Calculated properties

When Bi₃SbS₄Te₂ in Cm is calculated with HSE06+D3(BJ) (remark: doubtful: the cell and its end members may not have kept one structure), the excess enthalpy over a mechanical mixture of R3m Bi₂S₂Te and R3m Sb₂S₂Te is -7.159 meV atom⁻¹.